Calculated properties

crystal & system & method & remark & Ru 3d5/2 relative binding energy (substrate line set to zero) [eV] \\
\hline
bare (110) face of RuAl & surface Ru atom (bonded to 6 Al and 4 Ru, and to O of the adsorbate; level with the adsorbate-free surface's top heavy atom; one of 2 alike) beside intact adsorbed OH, surface coverage 1.00 nm⁻² & RPBE ΔSCF on r2SCAN+rVV10 geometries & its lab check passed, but had no case like this & -0.03 \\